Computed values

HSE06 predicts that FeLuSi in #129 has a K0 of 115 GPa.